First-principles data

formula & space group & method & interband ε2 (3 eV) & interband ε2 (5 eV) \\
\hline
Sr2Pd4GeBi3 & P-4m2 & r2SCAN & 7.3 & 6.8 \\